{"compound": "RuCo2Al3", "space_group": "P4/mmm", "system": "manganese at the ruthenium position (Mn_Ru), substituted fraction x = 1/4", "method": "r2SCAN meta-GGA", "remark": "doubtful", "lattice constant a [Å]": 2.900, "lattice constant c [Å]": 8.626, "mean distance from the doped site to its 8 nearest neighbours [Å]": 2.601, "change in volume per atom [%]": 0.730}
{"compound": "Ba3RuFe2O9", "space_group": "P-3m1", "method": "r2SCAN meta-GGA", "lattice constant a [Å]": 5.640, "lattice constant c [Å]": 6.923}